{"compound": "fifth transition state in the aqueous cleavage of the Si-N bond of Si(NH2)3-N(SiH3)2 (a cluster model of silicon nitride) by water (helped by NH3)", "system": "3 further explicit waters, etchant at 1 mol/L, associative path; at this point: Si-N breaks", "method": "B3LYP-D4/C-PCM", "interatomic distance r(Si-N) for the bond to the departing group [angstrom]": 2.344, "magnitude of the unstable-mode frequency [1/cm]": 136}